First-principles data

Formula, Symmetry, System, Functional, Remark, Result, lab value
CaCo2F6 (10-11), No. 162, "F-terminated, with F and Co beneath, from the bulk band edges", r2SCAN+U, -, ionization energy 6.9 eV, -
YRh2Si2 (101), No. 139, "Rh-terminated, with Si beneath", DFT (r2SCAN), -, work function 4.8 eV, -
La2TiO5 (001), No. 62, "O-terminated, with La beneath, from the bulk band edges", DFT (r2SCAN), -, ionization energy 5.4 eV, -
Sc7Ge2Te2, No. 44, -, DFT (r2SCAN), -, states at Fermi level with spin-orbit coupling 0.55 per eV per atom, -
Li2TaNbO6, No. 146, "V_O defect, site 9b, x/a = 0.05, y/b = 0.34, z/c = 0.78", hybrid DFT (HSE06), further charges may be stable, zero phonon line (hole capture at charge +1) 4.30 eV; relaxation energy (hole capture at charge +1) 1.02 eV; mean phonon energy (hole capture at charge +1) 62 meV; lower bound on the Huang Rhys factor (hole capture at charge +1) 16.3; classical barrier to nonradiative capture (hole capture at charge +1) 2.64 eV; emission peak if radiative (hole capture at charge +1) 3.28 eV, -
Cr5B3 (110), No. 140, "B-terminated, with Cr4B2 beneath", DFT (r2SCAN), -, work function 5.0 eV, Cr5B3 (I4/mcm): work function = 2.72 eV (thermionic emission)
witherite (BaCO3), -, self-localized electron, DFT (r2SCAN), -, trapping energy 1.01 eV; level below conduction band 3.50 eV; distortion energy 2.49 eV; hopping barrier 0.87 eV, -
ThAuSi (10-10), No. 187, "Au-terminated, with Si beneath and, on the other side, Th-terminated, with Si beneath", DFT (r2SCAN), -, mean surface energy 1.65 J/m²; mean tensile surface stress averaged over directions 0.2 N/m, -
h-BN, P63/mmc, B on N's site next to interstitial H, hybrid DFT (HSE06), -, binding energy (positive if they attract) (B_N(0) + H_i(+1) → B_N–H_i(+1)) 0.45 eV; binding energy (positive if they attract) (B_N(-1) + H_i(+1) → B_N–H_i(0)) 2.89 eV; binding energy (positive if they attract) (B_N(0) + H_i(-1) → B_N–H_i(-1)) 2.82 eV, -
ZnIn2Te3Se, No. 1, "Sn_In defect, position 1a, x/a = 0.24, y/b = 0.76, z/c = 0.48", r2SCAN+rVV10 with HSE06 band edges, -, zero phonon line (hole capture at charge 0) 1.06 eV; relaxation energy (hole capture at charge 0) 0.34 eV; mean phonon energy (hole capture at charge 0) 15 meV; lower bound on the Huang Rhys factor (hole capture at charge 0) 22.5; classical barrier to nonradiative capture (hole capture at charge 0) 0.37 eV; emission peak if radiative (hole capture at charge 0) 0.72 eV, -
Ge4Se9, Pca21, "neutral Se vacancy, site 4a at 0.11 0.83 0.33, Se-rich", r2SCAN+rVV10, -, unrelaxed formation energy 2.13 eV; change of net moment 0.0 μB, -
La4Os6O19 (211), No. 197, "O-terminated, with O, Os, Os (out of OsO) and 3 O beneath", DFT (r2SCAN), -, work function 5.2 eV, -
β-Si3N4, -, C_Si defect, DD-RSH-CAM, -, emission width at 300 K (hole capture at charge -1) 0.85 eV, -
MgZr2N, R-3m, "(10-14) surface, ending in Zr over MgN", DFT (r2SCAN), -, tensile surface stress averaged over directions 1.4 N/m, -
ZnGa2GeN4, No. 121, V_N defect, hybrid DFT (HSE06), further charges may be stable, transition level above valence band (+3/+1) 0.26 eV; transition level below conduction band (+3/+1) 2.73 eV; transition level above valence band (+1/0) 2.73 eV; transition level below conduction band (+1/0) 0.26 eV, -
Sr2Ru2GeSi, P4mm, "(001) surface, ending in Sr over Ge", DFT (r2SCAN), -, work function 2.5 eV, -
ordered Hg0.25Zn0.75Se, No. 31, -, r2SCAN+rVV10 with HSE06 band edges, -, p type limit above valence band -0.39 eV; n type limit below conduction band 0.07 eV, -
Sc2Fe3Si, No. 194, "V_Si (q = 0) defect, Si-rich limit", DFT (r2SCAN), -, formation energy 4.1 eV, -
Nb7Mo, No. 123, -, DFT (r2SCAN), -, nearest neighbours (Nb–Mo) 2.80 Å; nearest neighbours (Nb–Nb) 2.84 Å, -
MgF2, Pbcn, "neutral F vacancy, F-rich", DFT (r2SCAN), -, unrelaxed formation energy 7.30 eV; change of net moment 1 μB, -
Bi4MnS7 (31-1), No. 12, "S-terminated, with Bi beneath", DFT (r2SCAN), -, surface energy 0.3 J/m2, -
Cu3AsS3.583Se0.417, No. 121, random substitutional alloy, DFT (r2SCAN), -, volume 18 Å³/atom, -
m-ZrO2, -, (Ti_Zr–C_O) defect complex, hybrid DFT (HSE06), some electrons of C_O–Ti_Zr(-3) may be the host's own, transition level above valence band (-2/-3) 4.76 eV; transition level below conduction band (-2/-3) 0.45 eV, -
Ba3SrIrO6 (02-21), No. 167, "terminated by O (out of BaSrO2), with O, Ba, Ir, Ba, O, O, BaSrO2 and O beneath, from the bulk band edges", DFT (r2SCAN), -, electron affinity 2.8 eV, -
LaMnIrGe2 (103), No. 119, "Ir-terminated, with Ge beneath and, on the other side, Mn-terminated, with Ge beneath", DFT (r2SCAN), -, mean surface energy 1.14 J/m²; mean tensile surface stress averaged over directions 0.3 N/m, -
AgAlSeS, Cc, "(11-1) surface, ending in Se over Al, from the bulk band edges", DFT (r2SCAN), -, electron affinity 4.1 eV, -
SrTe3O8 (100), No. 84, "terminated by half a plane of O, with Te beneath, from the bulk band edges", hybrid DFT (HSE06), -, electron affinity 3.3 eV, -
ordered Hf0.5Zr0.5O2, No. 7, "(Sc_Hf–La_Hf) defect complex, atomically ordered alloy", hybrid DFT (HSE06), the host may rearrange around La_Hf–Sc_Hf(+2); shallow levels aren't counted, highest stable charge 2 e, -
ZnBeO2 (110), No. 122, "O-terminated, with ZnBe beneath, from the bulk band edges", DFT (r2SCAN), -, electron affinity 3.3 eV, -
sulvanite Cu3NbS4, P-43m, S vacancy, r2SCAN with HSE06 band edges, -, emission width at 300 K (electron capture at charge +1) 0.32 eV, -
C9H7AgN2, No. 4, "S_N defect, Wyckoff 2a, (x, y, z) = (0.02, 0.51, 0.29), μi fixed by the compound's decomposition products", r2SCAN+rVV10 with HSE06 band edges, -, formation energy with Fermi level in mid gap 2.25 eV, -
V3AsTe3 (11-20), No. 176, "Te-terminated, with Te, VTe and V beneath", DFT (r2SCAN), -, moment within spheres of topmost atoms (V) 1.80 μB, -